DFT results

NaFeAlH6 (P312), -0.75% biaxial strain in the (0001) plane
functional: GGA-PBEsol
mean electron effective mass: 1.06 electron masses

monoclinic C6Cl4Ru2S6 (C2/m, no. 12), at 2 GPa
functional: rVV10
mean electron effective mass: 0.85 electron masses

tetragonal AsF5Fr2O (I4mm, no. 107), at 6 GPa
functional: r²SCAN
mean electron effective mass: 0.69 electron masses

tetragonal AuBGeS4 (I-4, no. 82), on the lattice of AgBGeS4
functional: HSE
remark: doubtful
mean electron effective mass: 0.22 electron masses

trigonal CaK2MnO8V2 (P-3m1, no. 164)
functional: N12
mean electron effective mass: 2.01 electron masses

monoclinic ordered PbZnSe1.5Te0.5 (C2, no. 5)
functional: r²SCAN
mean electron effective mass: 0.45 electron masses

monoclinic C10H10F6BrN2P (C2/m, no. 12)
functional: r2SCAN+D3(BJ)
remark: doubtful
mean electron effective mass: 2.93 electron masses

rock-salt AlN, -1.5% uniaxial strain along [001]
functional: TASK
mean electron effective mass: 0.33 electron masses